{"compound": "platinum interstitial in amorphous Ti42Si8N50", "system": "relaxed from the largest voids, mean over sites", "method": "r²SCAN", "remark": "a learned potential made the glass", "QB(Pt) at the TS of the lowest-Ea hop [e]": -1.07, "atoms-in-molecules (AIM) volume of Pt at the saddle of the easiest diffusion jump [Å3]": 26.2, "local magnetic moment of Pt at the transition state of the lowest-barrier jump [Bohr magnetons]": 0, "nearest-neighbour distance of Pt at the saddle point of the lowest-barrier hop [Å]": 2.20}
{"compound": "adsorbate-free Pt (111) facet", "system": "surface Pt atom (bonded to 9 Pt, and to C of the adsorbate; 0.2 Å above the adsorbate-free surface's top heavy atom) beside intact adsorbed pyridine, coverage 0.94 per nm²", "method": "r2SCAN on r2SCAN+rVV10 geometries", "Q_Bader of Pt (ground state) [e]": 0.03, "Bader charge on core-ionised Pt, counting the hole's positive charge [e]": 0.08}